Q: What does r²SCAN give for Cl on O's site in amorphous InGaZnO4 (at an O site originally bonded to Ga at 1.83 Å, Ga at 1.85 Å, Zn at 1.96 Å) (remark: a learned potential made the glass; not checked against measurements; one site in one model; in a larger cell the conduction band may take its electrons; the ion has left its site, so it's more like an interstitial near a neutral vacancy)?
A: The (+1/−1) level's depth below the conduction band minimum is -0.90 eV.